RPA+rSE@PBEsol//r²SCAN+rVV10 run on PH3 on H-terminated Si(111), all top-layer Si dangling bonds capped by H, adsorbed as the whole molecule, 0.87 per square nanometre (remark: not checked against measurements) finished: adsorbate binding energy Eb (more negative = stronger binding) = -0.13 eV
rev-vdW-DF2//r²SCAN+rVV10 run on SiMe3(NEt2) adsorbed on dried amorphous SiO2, with strained, exposed Si and 1.4 free OH per nm², coverage 0.69 per nm², intact (remark: the same calculation in r2SCAN+rVV10 missed its lab check; one small patch, and a learned potential made the glass; the surface is metastable, as it has a lower form) finished: adsorbate binding energy Eb (more negative = stronger binding) = -1.51 eV
RPBE-D3//r²SCAN+rVV10 run on BCl3 on clean α-Al2O3(0001), adsorbed as the whole molecule, 0.73 per square nanometre (remark: not checked against measurements; at best metastable, as a reacted form is lower in r2SCAN+rVV10; a bond of the surface opens) finished: adsorbate binding energy Eb (more negative = stronger binding) = -1.80 eV
r²SCAN+rVV10 run on aniline adsorbed on amorphous Si3N4 with 4.3 NH2 and 4.3 NH per nm², adsorbed as the whole molecule, 0.86 per square nanometre (remark: not checked against measurements; one small patch, and a learned potential made the glass; the surface is metastable, as it has a lower form) finished: adsorbate binding energy Eb (more negative = stronger binding) = -0.89 eV
r²SCAN+rVV10 run on N2H4 on fluorinated monoclinic HfO2(-111) with 18.3 F/nm², adsorbed as the whole molecule, 0.76 per square nanometre (remark: not checked against measurements; the surface is metastable, as it has a lower form; a bond of the surface opens) finished: adsorbate binding energy Eb (more negative = stronger binding) = -1.70 eV
r²SCAN+rVV10 run on Rh(111) with adsorbed TaF5 and no other surface species or termination layer, adsorbed as the whole molecule, 1.01 per square nanometre (remark: this method missed its lab check; counts from the monomer, though the vapour can be largely dimers) finished: adsorbate binding energy Eb (more negative = stronger binding) = -1.17 eV
optB88-vdW//rev-vdW-DF2 run on CH2CH2CH2CH2CH2CH2 ring adsorbed on Mo(111) (remark: the same calculation in rev-vdW-DF2 missed its lab check) finished: adsorption energy ΔE_ads (exothermic negative) = -0.68 eV, formation energy ΔEf with respect to gaseous CH4 and H2 = 3.14 eV
RPBE-D3//r²SCAN+rVV10 run on HfCl4 on GaN(0001) where there are three Cl to every four outermost Ga atoms, adsorbed as the whole molecule, 0.95 per square nanometre (remark: not checked against measurements; the slab has an unscreened polarization field; a bond of the surface opens) finished: adsorbate binding energy Eb (more negative = stronger binding) = -0.07 eV
r²SCAN+rVV10 run on BF3 on pristine freestanding graphene, adsorbed as the whole molecule, 0.77 per square nanometre (remark: not checked against measurements) finished: adsorbate binding energy Eb (more negative = stronger binding) = -0.27 eV
r²SCAN+rVV10 run on CF on the 0.25 ML hcp-O (2×2) precovered Ru(0001) surface, adsorbed as the whole molecule, 0.99 per square nanometre (remark: not checked against measurements; at best metastable, as a reacted form is lower in r2SCAN+rVV10) finished: adsorbate binding energy Eb (more negative = stronger binding) = -4.97 eV
RPBE-D3//r²SCAN+rVV10 run on SiH3(NMe2) adsorbed on hydroxylated bixbyite Y2O3(111), with 3.1 bridging OH per nm², coverage 0.52 per nm², intact (remark: not checked against measurements) finished: adsorbate binding energy Eb (more negative = stronger binding) = -1.08 eV
r²SCAN+rVV10 run on Hf(OMe)4 adsorbed on bare RuO2(110), coverage 0.85 per nm², intact (remark: this method missed its lab check; the slab's magnetism is unchecked; the slab's magnetism is probably much exaggerated; counts from the monomer, though the vapour can be largely dimers) finished: adsorbate binding energy Eb (more negative = stronger binding) = -4.15 eV